{"compound": "β-SiC", "system": "Ir at the C position (IrC), q = +1, defect density 1×10²⁰ cm⁻³, without phonon-carrier scattering", "method": "r2SCAN + T-matrix and Boltzmann transport", "remark": "this method missed its lab check on dopants that give free carriers; the defect's scattering is probably a little low", "phonon thermal conductivity at 300 K with defect-induced force-constant changes but no mass difference [W/m-K]": 305}
{"compound": "wurtzite AlN", "space_group": "P6₃mc", "system": "H at the N position (HN), 1×10²⁰ defects per cm³, -1 charge state, spin 1/2, H relaxed to an interstitial-like position next to its vacated site, excluding scattering by free carriers, orientationally averaged", "method": "PBEsol (partly with r2SCAN force constants) + T-matrix and Boltzmann transport", "remark": "the same calculation in r2SCAN missed its lab check on dopants that give free carriers; the defect's scattering is probably a little low; leaves out scattering by the defect's spin or reorientation; the change in the bonds probably reaches beyond the atoms calculated; from a small supercell, whose images affect the defect strongly", "lattice thermal conductivity at 300 K with a boundary scattering length of 20 nm [W/m-K]": 25.2, "lattice thermal conductivity at 300 K with a boundary scattering length of 100 nm [W/m-K]": 46.6, "lattice thermal conductivity at 300 K with a boundary scattering length of 1000 nm [W/m-K]": 68.1}
{"compound": "diamond cubic Si", "space_group": "Fd-3m", "system": "Ca on Si's site, charge +1, 1 unpaired electron, Ca relaxed off the site, no free-carrier scattering, 1e20 defects/cm³", "method": "r2SCAN + T-matrix and Boltzmann transport", "remark": "this method missed its lab check on dopants that give free carriers; leaves out scattering by the defect's spin or reorientation; rough, as its spin state depends on the k-points; rough, as an atom is too loosely held to be harmonic; its structure depends on the supercell's size", "lattice thermal conductivity at 300 K with a boundary scattering length of 20 nm [W/m-K]": 11.7, "lattice thermal conductivity at 300 K with a boundary scattering length of 100 nm [W/m-K]": 19.9, "lattice thermal conductivity at 300 K with a boundary scattering length of 1000 nm [W/m-K]": 27.5}
{"compound": "ZnInGaO4", "space_group": "R3m", "system": "Zr on In's site, ordered model, charge +1, no free-carrier scattering, averaged over directions", "method": "r2SCAN + T-matrix and Boltzmann transport", "remark": "this method missed its lab check on dopants that give free carriers; the defect's scattering is probably a little low; the change in the bonds probably reaches beyond the atoms calculated; the real, disordered material conducts heat much less well", "kL (300 K, defect conc. 1e17 cm⁻³) [W/m-K]": 24.8, "phononic thermal conductivity at 300 K with 1 × 10¹⁸ defects per cubic centimeter [W/m-K]": 24.7, "κph (T = 300 K, n_def = 1 × 10¹⁹ cm⁻³) [W/m-K]": 24.6, "phononic thermal conductivity at 300 K with 1 × 10²⁰ defects per cubic centimeter [W/m-K]": 23.5, "phonon thermal conductivity at 300 K and a defect density of 1 × 10²¹ cm⁻³ [W/m-K]": 18.6}
{"compound": "α-GaN", "system": "Bi at the Ga position (BiGa), direction-averaged value for charge-neutral defects", "method": "HSE06 (partly with r2SCAN force constants) + T-matrix and Boltzmann transport", "remark": "the same calculation in r2SCAN missed its lab check", "kL (300 K, defect conc. 1e17 cm⁻³) [W/m-K]": 236, "phononic thermal conductivity at 300 K with 1 × 10¹⁸ defects per cubic centimeter [W/m-K]": 219, "κph (T = 300 K, n_def = 1 × 10¹⁹ cm⁻³) [W/m-K]": 168, "phononic thermal conductivity at 300 K with 1 × 10²⁰ defects per cubic centimeter [W/m-K]": 78.0}